Relaxed structures from a DFT study of the reaction Ga(CH3)3(g) → Ga(CH3)2* + CH3* (dissociative adsorption) at two neighbouring atoms of a step's edge (bare Si and bare Si) on otherwise H-covered Si(001)-2×1 with unrebonded SB steps

They can include metastable forms and reference structures, such as a clean host or a free molecule. Learned potentials proposed many of the starting structures, and made any amorphous part.

A slab (C3GaH107Si204), relaxed in r2SCAN+rVV10 with the first 128 atoms held:
315
Lattice="15.3748 0 0 0 30.7495 0 0 0 27.5" pbc="T T F"
H 1.922 0.789 6
H 5.766 0.789 6
H 9.609 0.789 6
H 13.453 0.789 6
H 1.922 3.055 6
H 5.766 3.055 6
H 9.609 3.055 6
H 13.453 3.055 6
H 1.922 4.633 6
H 5.766 4.633 6
H 9.609 4.633 6
H 13.453 4.633 6
H 1.922 6.899 6
H 5.766 6.899 6
H 9.609 6.899 6
H 13.453 6.899 6
H 1.922 8.476 6
H 5.766 8.476 6
H 9.609 8.476 6
H 13.453 8.476 6
H 1.922 10.742 6
H 5.766 10.742 6
H 9.609 10.742 6
H 13.453 10.742 6
H 1.922 12.32 6
H 5.766 12.32 6
H 9.609 12.32 6
H 13.453 12.32 6
H 1.922 14.586 6
H 5.766 14.586 6
H 9.609 14.586 6
H 13.453 14.586 6
H 1.922 16.164 6
H 5.766 16.164 6
H 9.609 16.164 6
H 13.453 16.164 6
H 1.922 18.43 6
H 5.766 18.43 6
H 9.609 18.43 6
H 13.453 18.43 6
H 1.922 20.007 6
H 5.766 20.007 6
H 9.609 20.007 6
H 13.453 20.007 6
H 1.922 22.273 6
H 5.766 22.273 6
H 9.609 22.273 6
H 13.453 22.273 6
H 1.922 23.851 6
H 5.766 23.851 6
H 9.609 23.851 6
H 13.453 23.851 6
H 1.922 26.117 6
H 5.766 26.117 6
H 9.609 26.117 6
H 13.453 26.117 6
H 1.922 27.695 6
H 5.766 27.695 6
H 9.609 27.695 6
H 13.453 27.695 6
H 1.922 29.961 6
H 5.766 29.961 6
H 9.609 29.961 6
H 13.453 29.961 6
Si 1.922 1.922 6.968
Si 5.766 1.922 6.968
Si 9.609 1.922 6.968
Si 13.453 1.922 6.968
Si 1.922 5.766 6.968
Si 5.766 5.766 6.968
Si 9.609 5.766 6.968
Si 13.453 5.766 6.968
Si 1.922 9.609 6.968
Si 5.766 9.609 6.968
Si 9.609 9.609 6.968
Si 13.453 9.609 6.968
Si 1.922 13.453 6.968
Si 5.766 13.453 6.968
Si 9.609 13.453 6.968
Si 13.453 13.453 6.968
Si 1.922 17.297 6.968
Si 5.766 17.297 6.968
Si 9.609 17.297 6.968
Si 13.453 17.297 6.968
Si 1.922 21.14 6.968
Si 5.766 21.14 6.968
Si 9.609 21.14 6.968
Si 13.453 21.14 6.968
Si 1.922 24.984 6.968
Si 5.766 24.984 6.968
Si 9.609 24.984 6.968
Si 13.453 24.984 6.968
Si 1.922 28.828 6.968
Si 5.766 28.828 6.968
Si 9.609 28.828 6.968
Si 13.453 28.828 6.968
Si 0 1.922 8.327
Si 3.844 1.922 8.327
Si 7.687 1.922 8.327
Si 11.531 1.922 8.327
Si 0 5.766 8.327
Si 3.844 5.766 8.327
Si 7.687 5.766 8.327
Si 11.531 5.766 8.327
Si 0 9.609 8.327
Si 3.844 9.609 8.327
Si 7.687 9.609 8.327
Si 11.531 9.609 8.327
Si 0 13.453 8.327
Si 3.844 13.453 8.327
Si 7.687 13.453 8.327
Si 11.531 13.453 8.327
Si 0 17.297 8.327
Si 3.844 17.297 8.327
Si 7.687 17.297 8.327
Si 11.531 17.297 8.327
Si 0 21.14 8.327
Si 3.844 21.14 8.327
Si 7.687 21.14 8.327
Si 11.531 21.14 8.327
Si 0 24.984 8.327
Si 3.844 24.984 8.327
Si 7.687 24.984 8.327
Si 11.531 24.984 8.327
Si 0 28.828 8.327
Si 3.844 28.828 8.327
Si 7.687 28.828 8.327
Si 11.531 28.828 8.327
Si 0 0.001 9.624
Si 3.843 0.002 9.624
Si 7.687 0.001 9.624
Si 11.531 0.001 9.624
Si 3.843 7.686 9.626
Si 7.683 7.686 9.623
Si 11.53 7.685 9.624
Si 15.372 7.685 9.621
Si 0.003 3.841 9.74
Si 3.844 3.844 9.746
Si 7.684 3.841 9.741
Si 11.528 3.843 9.745
Si 3.863 11.514 9.715
Si 7.675 11.513 9.723
Si 11.549 11.515 9.716
Si 15.353 11.512 9.718
Si 3.873 15.371 9.688
Si 7.678 15.367 9.698
Si 11.542 15.37 9.691
Si 15.359 15.378 9.675
Si 3.877 19.219 9.682
Si 7.651 19.219 9.68
Si 11.565 19.219 9.682
Si 15.341 19.22 9.682
Si 3.863 23.065 9.686
Si 7.666 23.066 9.686
Si 11.551 23.066 9.686
Si 15.354 23.066 9.686
Si 3.86 26.923 9.714
Si 7.67 26.924 9.714
Si 11.548 26.923 9.714
Si 15.358 26.924 9.714
Si 1.922 0.02 10.932
Si 5.765 0.007 10.932
Si 9.609 0.017 10.932
Si 13.453 0.003 10.932
Si 1.918 7.665 10.928
Si 5.765 7.685 10.939
Si 9.605 7.656 10.928
Si 13.452 7.677 10.931
Si 9.607 19.216 10.95
Si 1.921 11.448 11.048
Si 1.923 15.338 10.981
Si 9.613 15.297 11.029
Si 1.922 19.221 10.953
Si 1.922 23.11 10.994
Si 9.608 23.108 10.993
Si 9.601 3.833 11.147
Si 13.457 3.832 11.141
Si 9.618 11.448 11.065
Si 5.765 11.529 11.146
Si 13.447 11.526 11.15
Si 5.773 15.375 11.11
Si 13.459 15.409 11.076
Si 5.764 19.218 11.124
Si 13.453 19.226 11.123
Si 5.765 23.051 11.099
Si 13.453 23.055 11.099
Si 5.765 26.919 11.139
Si 13.453 26.919 11.14
Si 1.922 26.993 11.052
Si 9.609 26.993 11.051
Si 1.92 3.84 11.151
Si 5.767 3.844 11.153
Si 1.923 13.397 12.315
Si 1.922 17.289 12.267
Si 9.604 17.285 12.265
Si 9.608 21.149 12.266
Si 1.921 21.152 12.268
Si 1.921 25.055 12.334
Si 9.608 25.054 12.332
Si 1.921 1.83 12.416
Si 5.766 1.825 12.412
Si 9.607 1.826 12.416
Si 13.454 1.822 12.41
Si 9.596 5.842 12.407
Si 13.461 5.845 12.396
Si 1.917 5.852 12.41
Si 5.766 5.864 12.416
Si 1.913 9.488 12.391
Si 5.754 9.512 12.413
Si 9.62 9.478 12.393
Si 13.445 9.494 12.413
Si 9.631 13.35 12.407
Si 1.922 28.948 12.399
Si 5.765 28.934 12.407
Si 9.609 28.947 12.4
Si 13.453 28.933 12.408
Si 5.796 13.476 12.523
Si 13.458 13.523 12.47
Si 5.765 17.294 12.519
Si 13.453 17.304 12.517
Si 5.765 21.142 12.521
Si 13.452 21.148 12.522
Si 5.765 24.956 12.495
Si 13.452 24.958 12.496
Si -0.001 1.209 13.629
Si 3.844 1.21 13.629
Si 7.686 1.208 13.63
Si 11.532 1.21 13.627
Si 11.531 6.422 13.603
Si 3.837 6.467 13.624
Si 7.687 6.481 13.64
Si 15.371 6.471 13.626
Si 11.527 8.816 13.615
Si 3.826 8.875 13.617
Si 7.69 8.902 13.607
Si 15.372 8.883 13.622
Si 0 29.547 13.624
Si 3.843 29.548 13.623
Si 7.687 29.546 13.624
Si 11.53 29.548 13.623
Si 0.072 13.492 13.746
Si 3.768 13.484 13.749
Si 7.768 13.389 13.845
Si 11.518 13.505 13.807
Si 0.11 17.3 13.759
Si 3.734 17.297 13.76
Si 7.794 17.302 13.76
Si 11.418 17.329 13.751
Si 0.11 21.141 13.761
Si 3.733 21.14 13.76
Si 7.798 21.142 13.76
Si 11.419 21.154 13.759
Si 0.071 24.959 13.769
Si 3.772 24.958 13.768
Si 7.757 24.96 13.766
Si 11.458 24.966 13.767
H 0.078 12.267 14.608
H 3.678 12.261 14.601
H 0.089 26.176 14.639
H 3.756 26.175 14.639
H 7.775 26.179 14.636
H 11.44 26.189 14.63
H 12.531 11.398 14.662
H 3.846 1.739 15.025
H 7.685 1.737 15.026
H 11.534 1.74 15.023
H 15.37 1.739 15.025
H 3.837 5.943 15.022
H 11.533 5.902 15.003
H 15.367 5.939 15.021
H 7.69 5.963 15.04
H 11.506 9.255 15.038
H 0.008 9.412 15.019
H 3.785 9.382 15.018
H 7.715 9.471 15.003
C 11.774 12.092 15.032
Si 0.716 15.388 14.99
Si 3.127 15.384 14.99
Si 8.403 15.381 14.969
Si 10.814 15.424 14.974
Si 0.718 19.22 14.977
Si 3.125 19.218 14.977
Si 8.405 19.222 14.979
Si 10.811 19.238 14.978
Si 3.128 23.05 14.996
Si 0.717 23.051 14.996
Si 8.402 23.053 14.994
Si 10.813 23.061 14.995
H 0.008 29.018 15.019
H 3.836 29.019 15.019
H 7.694 29.017 15.019
H 11.523 29.02 15.02
H 10.858 11.534 15.215
H 5.207 10.939 15.579
Ga 7.59 11.918 15.759
H 12.127 12.489 15.986
C 5.806 11.384 16.37
H 0.176 15.399 16.382
H 3.665 15.396 16.383
H 7.896 15.417 16.377
H 11.342 15.432 16.373
H 0.182 19.219 16.371
H 3.662 19.219 16.371
H 7.869 19.227 16.373
H 11.352 19.23 16.369
H 0.181 23.033 16.389
H 3.664 23.033 16.389
H 7.865 23.036 16.387
H 11.349 23.038 16.388
H 5.27 12.268 16.73
H 9.581 10.756 16.907
C 9.037 11.689 17.07
H 9.759 12.505 17.063
H 5.896 10.676 17.195
H 8.574 11.635 18.057

A slab (C3GaH107Si204, net moment 2 μB), relaxed in r2SCAN+rVV10 with the first 128 atoms held:
315
Lattice="15.3748 0 0 0 30.7495 0 0 0 27.5" pbc="T T F"
H 1.922 0.789 6
H 5.766 0.789 6
H 9.609 0.789 6
H 13.453 0.789 6
H 1.922 3.055 6
H 5.766 3.055 6
H 9.609 3.055 6
H 13.453 3.055 6
H 1.922 4.633 6
H 5.766 4.633 6
H 9.609 4.633 6
H 13.453 4.633 6
H 1.922 6.899 6
H 5.766 6.899 6
H 9.609 6.899 6
H 13.453 6.899 6
H 1.922 8.476 6
H 5.766 8.476 6
H 9.609 8.476 6
H 13.453 8.476 6
H 1.922 10.742 6
H 5.766 10.742 6
H 9.609 10.742 6
H 13.453 10.742 6
H 1.922 12.32 6
H 5.766 12.32 6
H 9.609 12.32 6
H 13.453 12.32 6
H 1.922 14.586 6
H 5.766 14.586 6
H 9.609 14.586 6
H 13.453 14.586 6
H 1.922 16.164 6
H 5.766 16.164 6
H 9.609 16.164 6
H 13.453 16.164 6
H 1.922 18.43 6
H 5.766 18.43 6
H 9.609 18.43 6
H 13.453 18.43 6
H 1.922 20.007 6
H 5.766 20.007 6
H 9.609 20.007 6
H 13.453 20.007 6
H 1.922 22.273 6
H 5.766 22.273 6
H 9.609 22.273 6
H 13.453 22.273 6
H 1.922 23.851 6
H 5.766 23.851 6
H 9.609 23.851 6
H 13.453 23.851 6
H 1.922 26.117 6
H 5.766 26.117 6
H 9.609 26.117 6
H 13.453 26.117 6
H 1.922 27.695 6
H 5.766 27.695 6
H 9.609 27.695 6
H 13.453 27.695 6
H 1.922 29.961 6
H 5.766 29.961 6
H 9.609 29.961 6
H 13.453 29.961 6
Si 1.922 1.922 6.968
Si 5.766 1.922 6.968
Si 9.609 1.922 6.968
Si 13.453 1.922 6.968
Si 1.922 5.766 6.968
Si 5.766 5.766 6.968
Si 9.609 5.766 6.968
Si 13.453 5.766 6.968
Si 1.922 9.609 6.968
Si 5.766 9.609 6.968
Si 9.609 9.609 6.968
Si 13.453 9.609 6.968
Si 1.922 13.453 6.968
Si 5.766 13.453 6.968
Si 9.609 13.453 6.968
Si 13.453 13.453 6.968
Si 1.922 17.297 6.968
Si 5.766 17.297 6.968
Si 9.609 17.297 6.968
Si 13.453 17.297 6.968
Si 1.922 21.14 6.968
Si 5.766 21.14 6.968
Si 9.609 21.14 6.968
Si 13.453 21.14 6.968
Si 1.922 24.984 6.968
Si 5.766 24.984 6.968
Si 9.609 24.984 6.968
Si 13.453 24.984 6.968
Si 1.922 28.828 6.968
Si 5.766 28.828 6.968
Si 9.609 28.828 6.968
Si 13.453 28.828 6.968
Si 0 1.922 8.327
Si 3.844 1.922 8.327
Si 7.687 1.922 8.327
Si 11.531 1.922 8.327
Si 0 5.766 8.327
Si 3.844 5.766 8.327
Si 7.687 5.766 8.327
Si 11.531 5.766 8.327
Si 0 9.609 8.327
Si 3.844 9.609 8.327
Si 7.687 9.609 8.327
Si 11.531 9.609 8.327
Si 0 13.453 8.327
Si 3.844 13.453 8.327
Si 7.687 13.453 8.327
Si 11.531 13.453 8.327
Si 0 17.297 8.327
Si 3.844 17.297 8.327
Si 7.687 17.297 8.327
Si 11.531 17.297 8.327
Si 0 21.14 8.327
Si 3.844 21.14 8.327
Si 7.687 21.14 8.327
Si 11.531 21.14 8.327
Si 0 24.984 8.327
Si 3.844 24.984 8.327
Si 7.687 24.984 8.327
Si 11.531 24.984 8.327
Si 0 28.828 8.327
Si 3.844 28.828 8.327
Si 7.687 28.828 8.327
Si 11.531 28.828 8.327
Si 0 0.002 9.624
Si 3.844 0.002 9.624
Si 7.687 0.001 9.624
Si 11.531 0.001 9.624
Si 0 7.686 9.624
Si 3.841 7.685 9.623
Si 7.686 7.685 9.623
Si 11.53 7.686 9.625
Si 0.002 3.843 9.744
Si 3.842 3.843 9.744
Si 7.686 3.842 9.744
Si 11.53 3.843 9.744
Si 3.863 11.514 9.715
Si 7.678 11.516 9.721
Si 11.547 11.514 9.72
Si 15.355 11.515 9.72
Si 3.866 15.375 9.68
Si 7.668 15.368 9.689
Si 11.556 15.369 9.689
Si 15.356 15.371 9.686
Si 3.877 19.218 9.683
Si 7.649 19.219 9.68
Si 11.564 19.218 9.682
Si 15.342 19.219 9.681
Si 3.863 23.066 9.686
Si 7.667 23.066 9.686
Si 11.551 23.065 9.686
Si 15.355 23.066 9.686
Si 3.86 26.923 9.714
Si 7.67 26.924 9.714
Si 11.548 26.923 9.714
Si 15.358 26.923 9.714
Si 1.922 0.021 10.932
Si 5.765 0.006 10.932
Si 9.609 0.019 10.932
Si 13.453 0.005 10.932
Si 1.921 7.667 10.931
Si 5.763 7.678 10.929
Si 9.606 7.662 10.931
Si 13.453 7.678 10.932
Si 9.604 19.221 10.948
Si 1.927 15.336 10.985
Si 9.613 15.32 10.995
Si 1.921 19.22 10.955
Si 1.922 23.11 10.995
Si 9.609 23.11 10.993
Si 5.764 3.841 11.149
Si 9.607 3.838 11.149
Si 13.454 3.839 11.147
Si 1.924 11.445 11.052
Si 9.615 11.443 11.071
Si 5.769 11.515 11.141
Si 5.764 15.388 11.097
Si 13.455 15.378 11.107
Si 5.764 19.219 11.126
Si 13.455 19.219 11.122
Si 5.765 23.052 11.099
Si 13.453 23.051 11.099
Si 5.765 26.919 11.14
Si 13.453 26.919 11.14
Si 1.922 26.994 11.052
Si 9.609 26.994 11.051
Si 1.922 3.843 11.152
Si 13.448 11.512 11.152
Si 1.934 13.396 12.318
Si 1.921 17.288 12.269
Si 9.597 17.286 12.256
Si 1.922 21.151 12.268
Si 9.608 21.152 12.266
Si 1.922 25.055 12.334
Si 9.609 25.056 12.333
Si 1.922 1.831 12.416
Si 5.765 1.825 12.411
Si 9.609 1.829 12.415
Si 13.453 1.824 12.41
Si 9.604 5.848 12.41
Si 1.922 5.856 12.414
Si 5.762 5.858 12.408
Si 13.456 5.854 12.406
Si 1.92 9.488 12.4
Si 5.763 9.497 12.403
Si 9.605 9.476 12.406
Si 13.451 9.492 12.416
Si 9.621 13.377 12.374
Si 1.922 28.949 12.399
Si 5.765 28.934 12.408
Si 9.609 28.948 12.4
Si 13.453 28.934 12.408
Si 5.763 13.48 12.496
Si 13.463 13.47 12.523
Si 5.764 17.294 12.523
Si 13.459 17.293 12.517
Si 5.764 21.144 12.522
Si 13.454 21.143 12.521
Si 5.765 24.957 12.495
Si 13.453 24.956 12.495
Si -0.001 1.21 13.628
Si 3.844 1.21 13.628
Si 7.686 1.209 13.628
Si 11.532 1.21 13.628
Si -0.001 6.473 13.627
Si 3.843 6.476 13.627
Si 7.683 6.469 13.624
Si 11.53 6.456 13.618
Si 0.003 8.884 13.628
Si 3.842 8.888 13.622
Si 7.678 8.879 13.624
Si 11.526 8.862 13.622
Si 0.001 29.548 13.624
Si 3.843 29.548 13.624
Si 7.688 29.547 13.624
Si 11.531 29.548 13.624
Si 7.752 13.543 13.744
Si 11.415 17.327 13.727
Si 0.1 13.477 13.765
Si 3.773 13.483 13.768
Si 11.471 13.566 13.787
Si 0.112 17.294 13.766
Si 3.732 17.298 13.762
Si 7.796 17.309 13.762
Si 0.111 21.139 13.762
Si 3.732 21.14 13.762
Si 7.798 21.149 13.759
Si 11.42 21.15 13.757
Si 0.071 24.957 13.769
Si 3.772 24.957 13.769
Si 7.758 24.963 13.767
Si 11.46 24.963 13.767
H 0.174 12.247 14.608
H 3.746 12.261 14.632
H 0.087 26.173 14.64
H 3.756 26.175 14.64
H 7.775 26.183 14.635
H 11.444 26.182 14.634
H 3.847 1.738 15.025
H 7.684 1.738 15.025
H 11.534 1.738 15.024
H 15.371 1.738 15.025
H 3.846 5.947 15.023
H 7.681 5.939 15.02
H 11.533 5.93 15.016
H 15.371 5.941 15.022
H 0.018 9.41 15.024
H 3.838 9.417 15.017
H 7.664 9.398 15.021
H 11.515 9.357 15.026
H 9.603 11.107 15.007
Si 0.721 15.383 15.002
Si 3.132 15.388 15
Si 8.399 15.403 15.014
Si 10.802 15.453 15.011
Si 0.718 19.218 14.98
Si 3.125 19.219 14.98
Si 8.406 19.231 14.978
Si 10.811 19.231 14.974
Si 0.716 23.049 14.996
Si 3.127 23.05 14.997
Si 8.404 23.058 14.996
Si 10.814 23.058 14.996
H 0.008 29.018 15.019
H 3.836 29.018 15.019
H 7.695 29.018 15.019
H 11.523 29.018 15.019
H 13.297 11.141 15.135
C 9.668 11.397 16.056
C 13.148 11.444 16.171
H 8.825 12.049 16.292
H 0.18 15.396 16.393
H 3.673 15.407 16.391
H 7.859 15.429 16.404
H 11.369 15.571 16.38
H 0.181 19.219 16.373
H 3.662 19.219 16.373
H 7.87 19.227 16.372
H 11.358 19.211 16.362
H 0.18 23.031 16.389
H 3.663 23.031 16.389
H 7.867 23.035 16.388
H 11.352 23.034 16.388
H 13.95 12.127 16.457
Ga 11.382 12.23 16.56
H 9.559 10.482 16.651
H 13.243 10.543 16.788
C 11.323 13.458 18.099
H 10.413 14.058 18.142
H 12.187 14.121 18.149
H 11.343 12.828 18.995

A slab (C3GaH107Si204), relaxed in r2SCAN+rVV10 with the first 128 atoms held:
315
Lattice="15.3748 0 0 0 30.7495 0 0 0 27.5" pbc="T T F"
H 1.922 0.789 6
H 5.766 0.789 6
H 9.609 0.789 6
H 13.453 0.789 6
H 1.922 3.055 6
H 5.766 3.055 6
H 9.609 3.055 6
H 13.453 3.055 6
H 1.922 4.633 6
H 5.766 4.633 6
H 9.609 4.633 6
H 13.453 4.633 6
H 1.922 6.899 6
H 5.766 6.899 6
H 9.609 6.899 6
H 13.453 6.899 6
H 1.922 8.476 6
H 5.766 8.476 6
H 9.609 8.476 6
H 13.453 8.476 6
H 1.922 10.742 6
H 5.766 10.742 6
H 9.609 10.742 6
H 13.453 10.742 6
H 1.922 12.32 6
H 5.766 12.32 6
H 9.609 12.32 6
H 13.453 12.32 6
H 1.922 14.586 6
H 5.766 14.586 6
H 9.609 14.586 6
H 13.453 14.586 6
H 1.922 16.164 6
H 5.766 16.164 6
H 9.609 16.164 6
H 13.453 16.164 6
H 1.922 18.43 6
H 5.766 18.43 6
H 9.609 18.43 6
H 13.453 18.43 6
H 1.922 20.007 6
H 5.766 20.007 6
H 9.609 20.007 6
H 13.453 20.007 6
H 1.922 22.273 6
H 5.766 22.273 6
H 9.609 22.273 6
H 13.453 22.273 6
H 1.922 23.851 6
H 5.766 23.851 6
H 9.609 23.851 6
H 13.453 23.851 6
H 1.922 26.117 6
H 5.766 26.117 6
H 9.609 26.117 6
H 13.453 26.117 6
H 1.922 27.695 6
H 5.766 27.695 6
H 9.609 27.695 6
H 13.453 27.695 6
H 1.922 29.961 6
H 5.766 29.961 6
H 9.609 29.961 6
H 13.453 29.961 6
Si 1.922 1.922 6.968
Si 5.766 1.922 6.968
Si 9.609 1.922 6.968
Si 13.453 1.922 6.968
Si 1.922 5.766 6.968
Si 5.766 5.766 6.968
Si 9.609 5.766 6.968
Si 13.453 5.766 6.968
Si 1.922 9.609 6.968
Si 5.766 9.609 6.968
Si 9.609 9.609 6.968
Si 13.453 9.609 6.968
Si 1.922 13.453 6.968
Si 5.766 13.453 6.968
Si 9.609 13.453 6.968
Si 13.453 13.453 6.968
Si 1.922 17.297 6.968
Si 5.766 17.297 6.968
Si 9.609 17.297 6.968
Si 13.453 17.297 6.968
Si 1.922 21.14 6.968
Si 5.766 21.14 6.968
Si 9.609 21.14 6.968
Si 13.453 21.14 6.968
Si 1.922 24.984 6.968
Si 5.766 24.984 6.968
Si 9.609 24.984 6.968
Si 13.453 24.984 6.968
Si 1.922 28.828 6.968
Si 5.766 28.828 6.968
Si 9.609 28.828 6.968
Si 13.453 28.828 6.968
Si 0 1.922 8.327
Si 3.844 1.922 8.327
Si 7.687 1.922 8.327
Si 11.531 1.922 8.327
Si 0 5.766 8.327
Si 3.844 5.766 8.327
Si 7.687 5.766 8.327
Si 11.531 5.766 8.327
Si 0 9.609 8.327
Si 3.844 9.609 8.327
Si 7.687 9.609 8.327
Si 11.531 9.609 8.327
Si 0 13.453 8.327
Si 3.844 13.453 8.327
Si 7.687 13.453 8.327
Si 11.531 13.453 8.327
Si 0 17.297 8.327
Si 3.844 17.297 8.327
Si 7.687 17.297 8.327
Si 11.531 17.297 8.327
Si 0 21.14 8.327
Si 3.844 21.14 8.327
Si 7.687 21.14 8.327
Si 11.531 21.14 8.327
Si 0 24.984 8.327
Si 3.844 24.984 8.327
Si 7.687 24.984 8.327
Si 11.531 24.984 8.327
Si 0 28.828 8.327
Si 3.844 28.828 8.327
Si 7.687 28.828 8.327
Si 11.531 28.828 8.327
Si 0 0.002 9.624
Si 3.843 0.002 9.625
Si 7.687 0.002 9.625
Si 11.531 0.002 9.624
Si 3.839 7.685 9.623
Si 7.68 7.683 9.618
Si 11.535 7.685 9.623
Si 15.368 7.686 9.625
Si 0 3.844 9.745
Si 3.843 3.844 9.747
Si 7.686 3.843 9.745
Si 11.529 3.844 9.746
Si 3.848 11.513 9.71
Si 7.679 11.519 9.708
Si 11.568 11.512 9.716
Si 15.347 11.517 9.723
Si 3.848 15.369 9.683
Si 7.684 15.363 9.695
Si 11.562 15.362 9.705
Si 15.347 15.371 9.688
Si 3.873 19.221 9.678
Si 7.654 19.22 9.679
Si 11.574 19.22 9.679
Si 15.34 19.22 9.68
Si 3.863 23.066 9.686
Si 7.668 23.066 9.687
Si 11.553 23.066 9.686
Si 15.355 23.066 9.686
Si 3.86 26.924 9.714
Si 7.67 26.924 9.714
Si 11.549 26.924 9.714
Si 15.358 26.924 9.714
Si 1.921 0.022 10.932
Si 5.765 0.008 10.932
Si 9.609 0.02 10.932
Si 13.453 0.008 10.932
Si 9.602 7.65 10.911
Si 1.918 7.666 10.928
Si 5.761 7.678 10.929
Si 13.451 7.694 10.944
Si 9.614 19.226 10.94
Si 9.62 11.434 11.034
Si 1.914 15.328 11.001
Si 9.608 15.31 11.043
Si 1.92 19.222 10.952
Si 1.921 23.112 10.994
Si 9.611 23.111 10.993
Si 1.916 11.448 11.057
Si 5.766 11.491 11.111
Si 5.771 15.413 11.08
Si 13.459 15.37 11.126
Si 5.763 19.232 11.112
Si 13.458 19.218 11.128
Si 5.766 23.056 11.098
Si 13.454 23.054 11.1
Si 5.765 26.922 11.139
Si 13.453 26.922 11.14
Si 1.922 26.996 11.052
Si 9.61 26.996 11.051
Si 1.921 3.845 11.153
Si 5.765 3.846 11.153
Si 9.606 3.841 11.153
Si 13.452 3.847 11.151
Si 13.454 11.545 11.176
Si 1.913 13.385 12.346
Si 1.92 17.292 12.266
Si 9.625 17.302 12.262
Si 1.922 21.154 12.267
Si 9.613 21.152 12.266
Si 1.922 25.057 12.333
Si 9.611 25.057 12.332
Si 1.921 1.832 12.416
Si 5.765 1.827 12.412
Si 9.609 1.83 12.416
Si 13.452 1.828 12.41
Si 1.917 5.858 12.415
Si 5.764 5.865 12.415
Si 9.605 5.853 12.41
Si 13.45 5.865 12.411
Si 1.915 9.486 12.393
Si 5.759 9.496 12.406
Si 9.607 9.473 12.358
Si 13.445 9.515 12.428
Si 9.79 13.288 12.429
Si 5.765 28.937 12.408
Si 9.609 28.95 12.4
Si 13.453 28.937 12.407
Si 1.921 28.951 12.4
Si 5.727 13.454 12.452
Si 5.76 17.315 12.511
Si 13.456 17.296 12.523
Si 5.765 21.149 12.521
Si 13.455 21.146 12.521
Si 5.765 24.96 12.495
Si 13.454 24.959 12.495
Si 13.407 13.498 12.568
Si 7.805 13.796 13.449
Si 3.844 1.211 13.629
Si 7.686 1.21 13.629
Si 11.532 1.211 13.628
Si 15.373 1.212 13.628
Si 3.84 6.479 13.628
Si 7.688 6.492 13.624
Si 11.525 6.478 13.621
Si 15.37 6.478 13.63
Si 0.002 8.889 13.629
Si 3.834 8.891 13.621
Si 7.696 8.907 13.608
Si 11.503 8.886 13.604
Si 0 29.55 13.624
Si 3.843 29.549 13.624
Si 7.688 29.548 13.624
Si 11.531 29.549 13.624
Si 7.797 17.356 13.723
Si 0.066 13.486 13.792
Si 3.77 13.496 13.78
Si 0.116 17.297 13.767
Si 3.735 17.313 13.753
Si 11.424 17.301 13.762
Si 0.112 21.142 13.762
Si 3.733 21.147 13.76
Si 11.423 21.147 13.761
Si 7.8 21.154 13.755
Si 0.071 24.96 13.768
Si 3.772 24.962 13.768
Si 7.759 24.965 13.765
Si 11.461 24.964 13.767
Si 11.539 13.286 14.031
H 3.789 12.273 14.641
H 0.088 26.178 14.638
H 3.756 26.181 14.637
H 7.776 26.184 14.634
H 11.443 26.184 14.634
H 0.107 12.268 14.662
H 3.847 1.739 15.025
H 7.684 1.738 15.026
H 11.534 1.739 15.025
H 15.371 1.74 15.025
H 11.521 5.948 15.016
H 15.373 5.946 15.024
H 3.843 5.954 15.025
H 7.686 5.975 15.025
H 0.057 9.411 15.024
H 3.832 9.426 15.014
H 11.384 9.414 14.982
H 7.715 9.452 14.998
Si 0.744 15.395 15.008
Si 3.15 15.41 14.997
Si 8.441 15.445 14.953
Si 10.838 15.367 14.957
Si 0.721 19.221 14.979
Si 3.128 19.228 14.978
Si 8.415 19.246 14.986
Si 10.822 19.224 14.976
Si 0.717 23.053 14.996
Si 3.128 23.056 14.996
Si 8.406 23.061 14.995
Si 10.817 23.058 14.994
H 0.007 29.019 15.019
H 3.836 29.019 15.019
H 7.694 29.017 15.019
H 11.524 29.019 15.019
H 13.466 10.219 15.913
H 13.384 14.504 16.182
H 7.746 15.345 16.267
H 9.356 11.873 16.404
Ga 11.923 12.268 16.439
H 3.704 15.426 16.382
H 0.263 15.454 16.415
H 11.22 15.533 16.386
H 0.189 19.224 16.374
H 3.672 19.222 16.368
H 7.861 19.227 16.371
H 11.352 19.226 16.372
H 0.181 23.034 16.389
H 3.666 23.034 16.388
H 7.866 23.033 16.386
H 11.351 23.036 16.387
C 12.815 10.518 16.736
H 12.131 9.696 16.95
C 13.261 13.694 16.903
H 14.233 13.213 17.035
C 10.036 12.424 17.06
H 9.685 13.457 17.128
H 13.453 10.664 17.615
H 12.975 14.157 17.852
H 9.952 11.982 18.058
